r²SCAN run on gallium(III) nitride, Cd_Ga-V_Ga associate, net spin 3 μB at charge -1 and 2 μB at charge -2 (remark: the spin is unsure; the pair isn't bound at some charges; such values missed their lab check) finished: relaxation energy in charge state -1, from the equilibrium geometry of charge state -2 = 0.36 eV, S (q = -1, from the q = -2 geometry) = 8.4, ħω_eff, charge state q = -1, along the -1/-2 configuration coordinate = 31 meV, relaxation energy in charge state -2, from the equilibrium geometry of charge state -1 = 0.35 eV, S (q = -2, from the q = -1 geometry) = 7.6, ħω_eff, charge state q = -2, along the -1/-2 configuration coordinate = 34 meV
DD-r²SCAN run on monoclinic hafnia, Sn_Hf-Ta_Hf associate, net spin 1 μB at charge -2 and 2 μB at charge -3 (remark: the pair isn't bound at some charges; such values missed their lab check) finished: relaxation energy in charge state -2, from the equilibrium geometry of charge state -3 = 0.89 eV, S (q = -2, from the q = -3 geometry) = 17, ħω_eff, charge state q = -2, along the -2/-3 configuration coordinate = 43 meV, relaxation energy in charge state -3, from the equilibrium geometry of charge state -2 = 0.82 eV, S (q = -3, from the q = -2 geometry) = 16, ħω_eff, charge state q = -3, along the -2/-3 configuration coordinate = 41 meV